First-principles data

r2SCAN ΔSCF on r2SCAN+rVV10 geometries run on a-InGaZnO4 (6.9 OH/nm²), surface Zn atom (bonded to 4 O; 2.5 Å below the adsorbate-free surface's top heavy atom) beside intact adsorbed InCl3, coverage 0.86 per nm² (remark: its lab check passed, but had no case like this; one small patch, and a learned potential made the glass; the surface is metastable, as it has a lower form; partly dissociated, with a bond stretched by over 18%; its calibration, in a metal, may not carry over; a bond of the surface opens) finished: core-level Zn 2p3/2 binding energy (from the vacuum level of the adsorbate-free surface, calibrated to one measured line) = 1026.02 eV
HSE06 ΔSCF on r2SCAN+rVV10 geometries run on hydroxylated w-ZnO(0001) with a bridging OH coverage of 5.6 nm⁻², surface Zn atom (bonded to 3 O, and to Cl of the adsorbate; 1.3 Å below the adsorbate-free surface's top heavy atom) beside reacted SiMe3Cl (split into C3H9Si (on O) and Cl (on Zn)), coverage 0.92 per nm² (remark: its lab check passed, but had no case like this; the slab has an unscreened polarization field; the slab's own field lowers the top's lines by roughly 0.2 eV against the substrate's; its calibration, in a metal, may not carry over; other products may be lower) finished: core-level Zn 2p3/2 binding energy (from the vacuum level of the adsorbate-free surface, calibrated to one measured line) = 1024.47 eV